Calculated properties

compound, system, theory, remark, energy of mixing from GaTe and GaSe as such sheets [meV/atom]
Ga₆Se₅Te, two-dimensional crystal, revPBE, doubtful: it includes the strain energy of another functional's geometry, 5.739